Computed values

## trigonal AgGaP2Se6 (P-31c), Sb_Se
r2SCAN+rVV10 with HSE06 band edges results
emission linewidth at 300 K for hole capture by the -1 charge state: 0.37 eV

## cubic Mg3S4Zn (P-43m), V_S, in the growth that favours it most
r2SCAN with HSE06 band edges results
formation energy (E_F = E_g/2): 2.34 eV